At the WC level, V6TeSe in Pm-3 shows a transverse speed of sound in a polycrystal of 3.674 km/s and an elastic Debye temperature of 506.9 K.
At the hybrid DFT (HSE06) level, a neutral Rh interstitial in Lu4Rh7Ge6 in Im-3m (34-atom cell) shows a density of states within about 0.4 eV of the Fermi level of 0.329 states/eV per atom.
At the DFT-PBEsol level, a neutral H vacancy (9-fold site) in TiBaH4 in R-3m, rhombohedral (42-atom simulation cell, with respect to the elemental phases) shows a defect formation energy of 0.49 eV.
At the DFT-PBEsol level, the (11-20) surface of Fe3Co2Ni in P3m1 (4.9 Å film) (remark: not the ground state) shows a mean distance to the nearest neighbour of 2.350 Å, a distance between the film's outermost nuclei of 3.902 Å and a shortest distance between two atoms of 2.328 Å.
According to DFT-PBEsol, a (1 0 0)-oriented RbFr4Br5 surface in Immm, orthorhombic (5.1 Å thick film) has an ionization energy of 5.46 eV.
At the r²SCAN+SOC level, a (0 1 0)-oriented BiCuBaSe3 surface in P21/m, monoclinic (6.2 Å thick film) (remark: doubtful: it includes the strain energy of another functional's geometry) shows a surface energy of 0.51 J/m2.
At the hybrid DFT (HSE06) level, a (1 0 0)-oriented InPtMg surface in I4mm, tetragonal (15.6 Å thick film) shows a work function of 3.88 eV.
At the DFT-PBEsol level, a (10-10)-oriented Al2Ga3InN6 surface in P31m, trigonal (4.8 Å thick film) shows a surface energy of 2.14 J/m2.
According to MACE-MPA-0 (machine-learned potential), a (1 1 0)-oriented CuNiV2 surface in P4/mmm, tetragonal (7.0 Å thick film) has a surface energy of 2.12 J/m2.
At the DFT-PBEsol level, a (1 0 0)-oriented Ga2MoNb2 surface in P4/mbm, tetragonal (10.1 Å thick film) shows a surface energy of 2.63 J/m2.
At the DFT-PBEsol level, a (11-20)-oriented VTiZr2N4 surface in R3m, rhombohedral (4.6 Å thick film) shows a work function of 3.24 eV.
At the r²SCAN+SOC level, a (10-10)-oriented AuZr3Hf3Sb2 surface in P-62m, hexagonal (6.7 Å thick film) shows a work function of 3.99 eV.